Simulation summary

With ωB97M-V//r2SCAN+rVV10 with a CCSD(T) cluster correction, we obtain for the reaction OH* + BuPO3H2 → O2P(OH)Bu* + H2O (BuPO3H2 = butylphosphonic acid) on methylated amorphous SiO2 with 2.8 Si-CH3/nm² and 1.4 OH/nm² (model of SiOCH) (1.45 nm² supercell) (remark: not checked against measurements; one patch of a glass that a learned potential made; the slab may have a lower form) a final-state energy with products adsorbed, relative to reactants at infinite separation of -0.89 eV, an energy of the separated products relative to the separated reactants of -0.39 eV and a byproduct desorption energy, E_des of 0.50 eV.